Calculated properties

We ran r²SCAN+rVV10 on t-phase Hf0.5Zr0.5O2 (P42/nmc) with 12.5% Sc (cation-site basis) and 3.12% compensating O vacancies (O-site basis) (film constrained in plane to the (111) net of the polar phase, biaxially strained by +2%, own lowest-energy orientation, alloy modeled by one Hf14Zr14Sc4O62 SQS) (remark: this method missed its lab check; the polar phase is strongly distorted; the tetragonal cell is distorted, and is tetragonal only on average) and found that its energy relative to the polar Pca21 film is -13.9 meV per formula unit. We ran r²SCAN on tetragonal (P42/nmc) HfO2 with Sc on 6.25% of the cation sites and compensating vacancies on 1.56% of the O sites (clamped to the polar phase's (111) plane at 0% biaxial strain, in its own lowest orientation, one quasi-random Hf30Sc2O63 cell) (remark: the same calculation in r2SCAN+rVV10 missed its lab check; the tetragonal cell is distorted, and is tetragonal only on average) and found that its energy relative to the polar Pca21 film is 49.2 meV per formula unit. When Be-doped monoclinic HfO2 (P21/c) with Be on 3.12% of cation sites and charge-compensating vacancies on 1.56% of O sites (film constrained in plane to the (001) net of the polar phase, biaxially strained by -2%, own lowest-energy orientation, alloy modeled by one Hf31BeO63 SQS) is calculated with GGA-PBEsol (remark: not checked against measurements), the energy relative to the polar Pca21 film is -65.7 meV per formula unit. When calcium-doped HfO2 in the polar Pca2_1 phase, Ca on 6.25% of cation sites with compensating V_O on 3.12% of O sites (film constrained in plane to the (111) net of the polar phase, biaxially strained by 0%, own lowest-energy orientation, alloy modeled by one Hf30Ca2O62 SQS) is calculated with GGA-PBEsol (remark: not checked against measurements), the energy relative to the polar Pca21 film is 0.0 meV per formula unit. We ran r²SCAN on t-phase ZrO2 (P42/nmc) with 6.25% Mg (cation-site basis) and 3.12% compensating O vacancies (O-site basis) (film constrained in plane to the (111) net of the polar phase, biaxially strained by 0%, own lowest-energy orientation, alloy modeled by one Zr30Mg2O62 SQS) (remark: the same calculation in r2SCAN+rVV10 missed its lab check) and found that its energy relative to the polar Pca21 film is -7.1 meV per formula unit. We ran HSE06 on r²SCAN+rVV10 geometries on polar orthorhombic (Pca21) ZrO2 with uncompensated vacancies on 1.56% of the O sites (clamped to the polar phase's (111) plane at -2% biaxial strain, in its own lowest orientation, Zr32O63 cell) (remark: not checked against measurements) and found that its energy relative to the polar Pca21 film is -0.5 meV per formula unit. We ran HSE06 on r²SCAN+rVV10 geometries on Hf0.5Zr0.5O2, polar orthorhombic phase (Pca21) (film constrained in plane to the (101) net of the polar phase, biaxially strained by +2%, own lowest-energy orientation, alloy modeled by one Hf16Zr16O64 SQS) (remark: not checked against measurements) and found that its energy relative to the polar Pca21 film is 0.0 meV per formula unit. We ran LDA on antipolar orthorhombic (Pbca) ZrO2 with Ga on 12.5% of the cation sites and compensating vacancies on 3.12% of the O sites (clamped to the polar phase's (111) plane at 0% biaxial strain, in its own lowest orientation, one quasi-random Zr28Ga4O62 cell) (remark: not checked against measurements; the polar phase is strongly distorted) and found that its energy relative to the polar Pca21 film is 25.8 meV per formula unit.